Simulation summary

Crystal & Symmetry & Case & Functional & Remark & Result \\
\hline
Zn₅NbHf₄(101) slab & No. 123 & 13.0 Å film & r2SCAN meta-GGA & - & DOS within ~0.2 eV of E_F 0.699 states/eV per atom \\
Pd2Ni & C2/m & - & DFT (PBEsol) & - & DOS within ~0.2 eV of E_F 1.559 states/eV per atom; spin polarization near the Fermi level -69.45 %; G_VRH 53.90 GPa; Young's modulus (Voigt–Reuss–Hill average) 148.6 GPa; maximum site-projected spin moment 0.897 μB; ν_VRH 0.378 \\
BaCu4P2 & C2/m & (110) surface, 7.6 Å film & MS0 & - & DOS within ~0.2 eV of E_F 0.273 states/eV per atom \\
Al₂ZnAu₈(001) slab & No. 2 & 13.2 Å film & r2SCAN meta-GGA & - & DOS within ~0.2 eV of E_F 0.312 states/eV per atom \\
AgCu3In & P-1 & (001) surface, 12.1 Å film & DFT-LDA & - & DOS within ~0.2 eV of E_F 0.373 states/eV per atom \\
Nb₅Te₄(110) slab & No. 87 & 7.3 Å film & r²SCAN+SOC & - & DOS within ~0.2 eV of E_F 0.522 states/eV per atom \\
Pd₃Co₅(112̄0) slab & No. 156 & 6.5 Å film & BEEF-vdW & - & DOS within ~0.2 eV of E_F 1.091 states/eV per atom; spin polarization near the Fermi level -74.27 %; maximum site-projected spin moment 1.955 μB \\
AlNdH₆ & No. 166 & - & r2SCAN meta-GGA & - & DOS within ~0.2 eV of E_F 0.693 states/eV per atom; spin polarization near the Fermi level 100 %; maximum site-projected spin moment 2.714 μB \\
Ni₃Nb(0001) slab & No. 194 & 6.4 Å film & r²SCAN+rVV10 & - & DOS within ~0.2 eV of E_F 0.729 states/eV per atom \\
AgRu₂Y₄(0001) slab & No. 166 & 7.7 Å film & vdW-DF3-opt2 & - & DOS within ~0.2 eV of E_F 0.585 states/eV per atom \\
Ca3Pd2Au & P4/mmm & (110) surface, 7.4 Å film & HSE06 hybrid DFT & - & DOS within ~0.2 eV of E_F 0.272 states/eV per atom \\
Cu₅Pd₇(100) slab & No. 12 & 7.2 Å film & r²SCAN+SOC & doubtful: the cells may differ in a second way, such as a distortion that only some of them made, so their differences needn't come from the stated change & DOS within ~0.2 eV of E_F 1.298 states/eV per atom \\
W4Ni9 & R-3m & (10-11) surface, 7.9 Å film & r²SCAN+rVV10 & - & DOS within ~0.2 eV of E_F 1.132 states/eV per atom \\
Al₂CuSe₄ & No. 121 & - & r²SCAN+SOC & - & DOS within ~0.2 eV of E_F 0.574 states/eV per atom \\
CaMgIn & P4/nmm & (100) surface, 4.4 Å film & HISS & - & DOS within ~0.2 eV of E_F 0.599 states/eV per atom \\
Ti4AuGaC2 & P-6m2 & - & OFR2 & - & DOS within ~0.2 eV of E_F 0.635 states/eV per atom \\
WTl₂Br₆(101) slab & No. 87 & 5.9 Å film & BEEF-vdW & - & DOS within ~0.2 eV of E_F 1.287 states/eV per atom \\
Ti₂Ge(001) slab & No. 139 & 14.3 Å film & HISS & - & DOS within ~0.2 eV of E_F 0.775 states/eV per atom \\
Ca2YAu3 & Cmmm & - & v2-sregTM & - & DOS within ~0.2 eV of E_F 0.615 states/eV per atom \\
Ga₅YLa₄ & No. 123 & - & DFT-LDA & - & DOS within ~0.2 eV of E_F 0.573 states/eV per atom \\
Ni₉Pt₂Mn & - & (0001) film, about 12 Å thick ({111} on the underlying cubic axes), with Co for the outermost Ni & DFT (PBEsol) & - & DOS within ~0.2 eV of E_F 1.257 states/eV per atom; spin polarization near the Fermi level -48.17 %; maximum site-projected spin moment 3.234 μB \\
CoV₇(100) slab & No. 139 & 6.2 Å film & r2SCAN meta-GGA & - & DOS within ~0.2 eV of E_F 1.286 states/eV per atom \\
AgPd₂Ca₂(100) slab & No. 71 & 8.9 Å film & r2SCAN meta-GGA & - & DOS within ~0.2 eV of E_F 0.298 states/eV per atom \\
AlZn₂Y₃Mg₃(101̄0) slab & No. 189 & 6.6 Å film & HSE06 hybrid DFT & - & DOS within ~0.2 eV of E_F 0.757 states/eV per atom \\
Cd2SnGeAs4 & I-42m & - & DFT (PBEsol) & - & DOS within ~0.2 eV of E_F 0.110 states/eV per atom; G_VRH 23.44 GPa; Young's modulus (Voigt–Reuss–Hill average) 61.88 GPa; C11 76.26 GPa; C12 46.43 GPa; C13 47.09 GPa \\
Sn₂Pd₆Sc & No. 189 & - & r2SCAN meta-GGA & - & DOS within ~0.2 eV of E_F 0.270 states/eV per atom \\
Ti2V2W3 & R-3m & - & r2SCAN meta-GGA & - & DOS within ~0.2 eV of E_F 1.326 states/eV per atom \\
Zr₆N₅(110) slab & No. 12 & 9.3 Å film & HISS & - & DOS within ~0.2 eV of E_F 0.354 states/eV per atom \\
Y3CoAl3Sn2 & P-62m & (10-10) surface, 18.6 Å film & DFT-LDA & - & DOS within ~0.2 eV of E_F 0.427 states/eV per atom \\
Ti₂MgC & No. 160 & - & r2SCAN meta-GGA & - & DOS within ~0.2 eV of E_F 0.637 states/eV per atom; average Fermi velocity 3.064 10⁵ m/s \\
Al₃CuRu₂ & No. 65 & - & HSE06 hybrid DFT & - & DOS within ~0.2 eV of E_F 0.231 states/eV per atom \\
Ni₂ZrLaGe₂(112̄0) slab & No. 164 & 8.3 Å film & HSE06 hybrid DFT & - & DOS within ~0.2 eV of E_F 0.301 states/eV per atom \\